Calculated properties

formula, space group, method, volume [Å^3/atom]
La5 S1 Sb4, "I4/m, No. 87", r2SCAN+rVV10, 32.9